crystal; symmetry; system; theory; result
Hf4Se10Ta; P-3m1, No. 164; -; r²SCAN+D3(BJ); density of states N(E) averaged over approximately EF ± 0.4 eV 0.212 states/eV per atom
Fe2Au4Pd3; C2/m; -; HSE06; net spin moment 0.83 μB per atom
Mn3Sn; P6_3/mmc, No. 194; Bi-for-Sn substitution, 1 of 6 replaced; PBEsol; "cell length a 5.390 Å; length of lattice vector c 4.254 Å; average distance from the impurity site to the 12 nearest atoms 2.741 Å; atomic volume change ΔΩ/Ω0 1.019 %"
Au2SrZn2; Cmme, No. 67; Ga-for-Zn substitution (4-fold site), 1 of 12 replaced; PBEsol; "cell length a 6.447 Å; length of lattice vector b 6.440 Å; length of lattice vector c 10.03 Å; average distance from the impurity site to the 4 nearest atoms 2.588 Å; atomic volume change ΔΩ/Ω0 0.016 %"